Calculated properties

* Ba3MgGe2 (Ibam): HISS calculated Eg (direct) 0.570 eV, reciprocal of the direction-averaged inverse hole effective mass 0.485 m_0